Calculated properties

Calculations on Y4RhAl12 in Im-3m with r²SCAN yield an imaginary part of the interband dielectric function at 0.5 eV of 74, an imaginary part of the interband dielectric function at 0.75 eV of 48, an imaginary part of the interband dielectric function at 1 eV of 43, an imaginary part of the interband dielectric function at 1.25 eV of 35, an imaginary part of the interband dielectric function at 1.5 eV of 27 and an imaginary part of the interband dielectric function at 2 eV of 24.

With r²SCAN+rVV10, we obtain for C16H4AgCl4N8 in I41/a an imaginary part of the interband dielectric function at 3 eV of 0.45 and an imaginary part of the interband dielectric function at 5 eV of 1.7.

With r²SCAN, we obtain for Ti5FeIr4 in P4/mmm an imaginary part of the interband dielectric function at 3 eV of 23 and an imaginary part of the interband dielectric function at 5 eV of 14.

Calculations on La3CuAl4 in Pmmn with r²SCAN yield an imaginary part of the interband dielectric function at 3 eV of 10 and an imaginary part of the interband dielectric function at 5 eV of 7.9.

Calculations on Yb2Zn17 in R-3m with r²SCAN yield an imaginary part of the interband dielectric function at 0.5 eV of 169, an imaginary part of the interband dielectric function at 0.75 eV of 88, an imaginary part of the interband dielectric function at 1 eV of 50, an imaginary part of the interband dielectric function at 1.25 eV of 29, an imaginary part of the interband dielectric function at 1.5 eV of 27 and an imaginary part of the interband dielectric function at 2 eV of 25.

With r²SCAN, we obtain for Zr3Ni in P4/mmm an imaginary part of the interband dielectric function at 0.5 eV of 102, an imaginary part of the interband dielectric function at 0.75 eV of 72, an imaginary part of the interband dielectric function at 1 eV of 56, an imaginary part of the interband dielectric function at 1.25 eV of 44, an imaginary part of the interband dielectric function at 1.5 eV of 37 and an imaginary part of the interband dielectric function at 2 eV of 22.

With r²SCAN, we obtain for Ca4RhAu in C2/c an imaginary part of the interband dielectric function at 3 eV of 5.3 and an imaginary part of the interband dielectric function at 5 eV of 3.7.

With r²SCAN, we obtain for Hf3ZnC2 in P63/mmc an imaginary part of the interband dielectric function at 3 eV of 11 and an imaginary part of the interband dielectric function at 5 eV of 7.2.

With r²SCAN, we obtain for Pt2Ag3Au2 in C2/m an imaginary part of the interband dielectric function at 3 eV of 11 and an imaginary part of the interband dielectric function at 5 eV of 4.8.

Calculations on NiRu3P2 in Pmc21 with r²SCAN yield an imaginary part of the interband dielectric function at 0.5 eV of 93, an imaginary part of the interband dielectric function at 0.75 eV of 49, an imaginary part of the interband dielectric function at 1 eV of 42, an imaginary part of the interband dielectric function at 1.25 eV of 30, an imaginary part of the interband dielectric function at 1.5 eV of 26 and an imaginary part of the interband dielectric function at 2 eV of 24.

Calculations on Y2Cu4Ga3Sn in P-4m2 with r²SCAN yield an imaginary part of the interband dielectric function at 0.5 eV of 61, an imaginary part of the interband dielectric function at 0.75 eV of 36, an imaginary part of the interband dielectric function at 1 eV of 25, an imaginary part of the interband dielectric function at 1.25 eV of 20, an imaginary part of the interband dielectric function at 1.5 eV of 18 and an imaginary part of the interband dielectric function at 2 eV of 13.

With r²SCAN, we obtain for Pd12SnBi3 in P4/mmm an imaginary part of the interband dielectric function at 0.5 eV of 43, an imaginary part of the interband dielectric function at 0.75 eV of 21, an imaginary part of the interband dielectric function at 1 eV of 25, an imaginary part of the interband dielectric function at 1.25 eV of 32, an imaginary part of the interband dielectric function at 1.5 eV of 34 and an imaginary part of the interband dielectric function at 2 eV of 34.

With r²SCAN, we obtain for Y3Mg3Rh2Ga in P-62m an imaginary part of the interband dielectric function at 0.5 eV of 78, an imaginary part of the interband dielectric function at 0.75 eV of 45, an imaginary part of the interband dielectric function at 1 eV of 30, an imaginary part of the interband dielectric function at 1.25 eV of 24, an imaginary part of the interband dielectric function at 1.5 eV of 30 and an imaginary part of the interband dielectric function at 2 eV of 21.

With r²SCAN, we obtain for Y4AgAu2 in R-3m an imaginary part of the interband dielectric function at 0.5 eV of 79, an imaginary part of the interband dielectric function at 0.75 eV of 58, an imaginary part of the interband dielectric function at 1 eV of 35, an imaginary part of the interband dielectric function at 1.25 eV of 21, an imaginary part of the interband dielectric function at 1.5 eV of 13 and an imaginary part of the interband dielectric function at 2 eV of 6.6.

Calculations on ScHf3Fe4 in R-3m with r²SCAN yield an imaginary part of the interband dielectric function at 0.5 eV of 1.3, an imaginary part of the interband dielectric function at 0.75 eV of 1.2, an imaginary part of the interband dielectric function at 1 eV of 7.6, an imaginary part of the interband dielectric function at 1.25 eV of 18, an imaginary part of the interband dielectric function at 1.5 eV of 21 and an imaginary part of the interband dielectric function at 2 eV of 26.

With r²SCAN, we obtain for YZrGa4 in I-4m2 an imaginary part of the interband dielectric function at 3 eV of 16 and an imaginary part of the interband dielectric function at 5 eV of 14.

Calculations on HfTiNi4Al2 in P-6m2 with r²SCAN yield an imaginary part of the interband dielectric function at 3 eV of 15 and an imaginary part of the interband dielectric function at 5 eV of 7.5.

With r²SCAN, we obtain for La2CoAuN in P4/mmm an imaginary part of the interband dielectric function at 0.5 eV of 45, an imaginary part of the interband dielectric function at 0.75 eV of 31, an imaginary part of the interband dielectric function at 1 eV of 30, an imaginary part of the interband dielectric function at 1.25 eV of 29, an imaginary part of the interband dielectric function at 1.5 eV of 18 and an imaginary part of the interband dielectric function at 2 eV of 15.

Calculations on Zr2CoZn in P4/mmm with r²SCAN yield an imaginary part of the interband dielectric function at 3 eV of 16 and an imaginary part of the interband dielectric function at 5 eV of 8.8.

With r²SCAN, we obtain for CaYPdCu in Amm2 an imaginary part of the interband dielectric function at 3 eV of 7.4 and an imaginary part of the interband dielectric function at 5 eV of 4.7.

Calculations on La6CuAu5 in Immm with r²SCAN yield an imaginary part of the interband dielectric function at 3 eV of 5.3 and an imaginary part of the interband dielectric function at 5 eV of 11.

Calculations on ScCuZn in P-62m with r²SCAN yield an imaginary part of the interband dielectric function at 0.5 eV of 94, an imaginary part of the interband dielectric function at 0.75 eV of 43, an imaginary part of the interband dielectric function at 1 eV of 24, an imaginary part of the interband dielectric function at 1.25 eV of 18, an imaginary part of the interband dielectric function at 1.5 eV of 14 and an imaginary part of the interband dielectric function at 2 eV of 19.

With r²SCAN, we obtain for TaNb2Ru in P4/mmm an imaginary part of the interband dielectric function at 3 eV of 20 and an imaginary part of the interband dielectric function at 5 eV of 15.

With r²SCAN+rVV10, we obtain for TlMo3Se3 in P63/m an imaginary part of the interband dielectric function at 0.5 eV of 0.01, an imaginary part of the interband dielectric function at 0.75 eV of 0.03, an imaginary part of the interband dielectric function at 1 eV of 0.62, an imaginary part of the interband dielectric function at 1.25 eV of 0.77, an imaginary part of the interband dielectric function at 1.5 eV of 4.0 and an imaginary part of the interband dielectric function at 2 eV of 5.0.